First-principles data

- uncovered (0001) face of ruthenium, surface Ru atom (bonded to 9 Ru, and to Cl of the adsorbate; level with the adsorbate-free surface's top heavy atom; one of 4 alike) beside intact adsorbed HfCp2Cl2, at a coverage of 0.99/nm²: PBEsol ΔSCF on r²SCAN+rVV10 geometries (remark: its lab check passed, but had no case like this; at best metastable, as a reacted form is lower) ruthenium 3d5/2 electron binding energy below the Fermi level after calibration against a single experimental peak 279.75 eV, Ru 3d5/2 BE shift from the substrate signal -0.25 eV